Compound, Space group, Case, Method, Remark, Heat of formation [eV per atom]
tetragonal MnFe5Al4, No. 123, -, DFT-LDA, doubtful, -0.35
monoclinic Zr2Nb2Si3, No. 12, -, DFT (PBEsol), -, -0.53
tetragonal Ti4Cu3, No. 139, -, DFT (PBEsol), -, -0.12
trigonal CrV2MoN4, No. 156, "P3m1 chemical order, 4% hetero-pairs", AM05, doubtful: it includes the strain energy of another functional's geometry, -1.12
monoclinic Sr2Ca3Ni2, No. 12, -, DFT (PBEsol), -, 0.00
tetragonal HfTaCoSi2, No. 119, -, HSE06 hybrid DFT, doubtful: it includes the strain energy of another functional's geometry, -0.12
tetragonal Co5CuAl4, No. 123, -, DFT-LDA, doubtful: it includes the strain energy of another functional's geometry, -0.49
hexagonal Zr4GeC2Se, No. 187, -, MACE-MPA-0 (machine-learned potential), -, -1.01
Ca3BiO6, R-3, -, SCAN, doubtful: it includes the strain energy of another functional's geometry, -2.22
hexagonal Zr6NiSe2, No. 189, -, SevenNet-l3i5 (machine-learned potential), -, -0.73
Al4PAs3, Amm2, -, optB88-vdW, -, -0.65
tetragonal Rb2LaReN4, No. 82, -, HSE06 hybrid DFT, -, -0.57